Task: estimate the MACE-MPA-0 (machine-learned potential) result for orthorhombic In2Al2P3As (Amm2, No. 38).
Answer: highest phonon frequency at q = 0 for the cell used in the calculation 392.4 1/cm